DFT results

La2Se3 (space group P21/m)
functional: HSE06
theoretical direct gap E_g^dir: 1.40 eV
theoretical band gap in the presence of spin-orbit coupling: 1.37 eV
lab value: La2Se3 (I-43d): band gap = 2.3 eV

monoclinic Pd2InGe (space group #11)
functional: r2SCAN
absorption cross section per particle volume (C_abs/V) for a small sphere immersed in water, 400 to 700 nm: 18 μm²/μm³
absorption cross section per particle volume (C_abs/V) for a small sphere immersed in water, 700 to 1350 nm: 5.9 μm²/μm³

rhombohedral Ba4HfO6 (space group #167)
functional: r2SCAN
5p orbital population per Ba atom (occupied states): 5.9
Ba 5p-band center vs. VBM (occupied states): -10.97 eV
5d orbital population per Hf atom (occupied states): 1.9
Hf 5d-band center vs. VBM (occupied states): -2.26 eV
2p orbital population per O atom (occupied states): 5.3
O 2p-band center vs. VBM (occupied states): -1.32 eV

monoclinic ZnIn2Te2S2 (space group #5)
functional: r2SCAN+rVV10
V/N: 28.7 Å³ per atom

rhombohedral La2CF (space group #166)
functional: r2SCAN
unscreened free-carrier plasma energy ħω_p: 4.29 eV
minimum unscreened plasma energy over polarizations: 3.81 eV
energy of the lowest-lying plasmon: 10.09 eV
solar absorptance of an opaque sample: 59 %
light transmittance τ_v of a 10 nm layer: 62 %
width of the hyperbolic frequency range: 0.00 eV

monoclinic Sr2MgPuO6 (space group #14)
functional: r2SCAN
E_f: -3.04 eV per atom

CaGe5Br12 (space group C2/m)
functional: r2SCAN+rVV10
m_e* along b: 0.32 m0
effective electron mass in the a direction: 0.32 m0

monoclinic AgICl (space group #12)
functional: r2SCAN+rVV10
V/N: 28.4 Å³ per atom